DFT results

rev-vdW-DF2//r2SCAN+rVV10 predicts that the ligand transfer F* + SiHCl(CH3)2 → H* + SiFCl(CH3)2, which hands H to a top Zr atom (originally bonded to 5 F and 3 O) on fluorinated monoclinic ZrO2(-111) surface at a F coverage of 18.0 nm⁻² (1.33 nm² supercell) (remark: not checked against measurements; the product has a lower form; the starting site has a lower form; the surface is metastable, as it has a lower form) has a ΔEr from isolated reactants to desorbed products of 0.79 eV and a desorption energy of the product molecule of 0.53 eV. HSE06 ΔSCF on r2SCAN+rVV10 geometries gives a C atom (in C4F5; bonded to F and 2 C, and to O of the surface) of reacted hexafluorobutadiene (split into F (on Ga) and C4F5 (on Ga and O)) on pristine β-Ga2O3(010) (θ = 0.73 nm⁻²) (remark: not checked against measurements; the surface is metastable, as it has a lower form; other products may be lower) a core-level C 1s binding-energy shift relative to C bonded to 2 C and F in gaseous C4F6 of 0.11 eV. TASK on r2SCAN geometries predicts that 4H-SiC (P63mc) at a substitutional Ti doping level of 7.6×10²⁰/cm³ (1.56% of Si lattice sites) (uncharged dopants in a regular array, each on a quasi-cubic site next to 4 carbon atoms, r2SCAN lattice as before doping, 3m symmetry at the dopant, SOC ignored) (remark: not checked against measurements; another form is close in energy, and other methods may prefer it) has an rms electron–impurity matrix element times supercell volume at momentum transfer 1.18 Å⁻¹, 0.00 eV from the band edge of 42 eV Å³. r2SCAN meta-GGA gives an In atom (bonded to 6 O; to 5 O without the defect; 3.73 Å from the defect) at an O vacancy (charge 0; the missing O was bonded to 2 In and 2 Zn; nearest metals Zn at 1.5 Å, In at 1.9 Å, In at 2.3 Å, Zn at 2.3 Å and Zn at 3.5 Å) in amorphous In-Ga-Zn oxide (In:Ga:Zn = 3:1:1) (remark: such values missed their lab check, which had only other elements; a learned potential made the glass; it may ionize in a larger cell) an indium-115 quadrupolar coupling C_Q of 296 MHz and an asymmetry ηQ of the quadrupole coupling tensor of 0.60. r2SCAN+rVV10 gives tetragonal (P42/nmc) HfO2 with Ca on 3.12% of the cation sites, compensating vacancies on 1.56% of the O sites and uncompensated vacancies on 3.12% of the O sites (stress-free, one quasi-random Hf31CaO61 cell) (remark: not checked against measurements; the tetragonal cell is distorted, and is tetragonal only on average) a smallest of the three pseudocubic lattice parameters of 5.056 Å, an intermediate pseudocubic lattice constant of 5.065 Å and a largest of the three pseudocubic cell lengths of 5.158 Å. harmonic transition-state theory on RPBE//rev-vdW-DF2 gives CH2CHCH2(ads) → CH2CHCH(ads) + H(ads) on the Rh(100) surface a log10 of the forward rate constant in s⁻¹ at 200 °C of 8.7, a log10 of the forward rate constant in s⁻¹ at 300 °C of 9.4, a log10 of the forward rate constant in s⁻¹ at 400 °C of 9.9 and a log10(k_rev/s⁻¹) at 300 °C, per site at unit coverages of 8.8. HISS gives the S_Si–O_i center in diamond cubic silicon (net spin moment: 1 μB for charge +1, 0 μB for charge 0, metastable defect configuration for charge 0) a generalized coordinate change ΔQ, charge states +1/0 of 0.90 amu^½ Å and a largest single-atom relaxation between charge states +1 and 0 of 0.08 Å. LAK on r2SCAN geometries predicts that an In atom (bonded to 6 O; 3.94 Å from the defect) at an O vacancy (charge +2; the missing O was bonded to 3 In and 1 Ga; nearest metals In at 2.1 Å, In at 2.2 Å, In at 2.6 Å, Ga at 2.6 Å and In at 3.6 Å) in amorphous In-Ga oxide (In:Ga = 3:1) (remark: such values missed their lab check, which had only other elements; a learned potential made the glass) has an indium-115 quadrupolar coupling C_Q of -232 MHz. r2SCAN meta-GGA predicts that Re migration by the vacancy mechanism in NbAl3 [I4/mmm] (starting from Re on Al's site and a vacancy of Al, whose lowest pair has Re moved to Nb's site) has a Bader charge on Re at the saddle point of -2.52 e, a transition-state rhenium magnetic moment of 0 μ_B, a relaxation volume at the saddle point of -1.5 Å³, a shortest Re–Al separation in the transition-state geometry of 2.68 Å and a shortest Re–Nb separation in the transition-state geometry of 2.70 Å. rev-vdW-DF2 predicts that TaCl5 adsorbed on Al-terminated Al3Ta(110) precovered with 17.2 H per nm² (1.4 nm² cell) (remark: the surface itself rearranges; it may split as it lands; the search may have missed a lower arrangement of the layer; may include a further rebuilding of the surface) has a shortest Cl–Al bond length between adsorbate and surface of 2.34 Å and a longest Ta–Cl bond in the adsorbed species of 2.59 Å. HSE06 on r2SCAN geometries predicts that Bi on P's site at the In core of the 30° Shockley partial in InP [F-43m] (Burgers vector 1/6⟨112⟩, line along ⟨110⟩, glide plane (111), core structure: glide set, with its core atoms paired along the line, one defect per 16.7 Å of line) (remark: the same calculation in r2SCAN missed its lab check in Si) has an Eb to the dislocation (q = 0, Eb > 0 attractive) of 0.43 eV. LAK on r2SCAN geometries predicts that an O atom (bonded to 3 In; to 2 In and 1 Ga without the defect; 2.89 Å from the defect) at interstitial H (charge -1; as a hydroxyl; nearest metals In at 2.5 Å, In at 2.5 Å, Zn at 2.9 Å, In at 2.9 Å and Zn at 3.0 Å) in non-crystalline In–Ga–Zn oxide with [In]:[Ga]:[Zn] = 2:1:3 (remark: such values missed their lab check; a learned potential made the glass; metals trap two of the electrons, and in HSE06 such forms are almost never as stable as charge +1; includes a lasting rearrangement of the glass) has a ¹⁷O C_Q of 5.10 MHz.